r²SCAN molecular dynamics run on initially bare amorphous InGaZnO4, then modified (added HBr: 6.0 per nm²), recoil ejection of Br from the surface, kick along the outward normal to the Br atom, which has 1 Br-Zn bond to the surface and is outermost, 1.16 nm² cell at 0 K, one trajectory after a recoil of 4.982 eV (remark: a learned potential made the glass) finished: kinetic energy of the Br along the normal (at 14.8 fs) = 4.36 eV, kinetic energy of the Br along the normal (at 31.3 fs) = 3.36 eV, kinetic energy of the Br along the normal (at 50.8 fs) = 2.44 eV, kinetic energy of the Br along the normal (at 73.3 fs) = 1.72 eV, kinetic energy of the Br along the normal (at 100.3 fs) = 1.18 eV, kinetic energy of the Br along the normal (at 131.8 fs) = 0.86 eV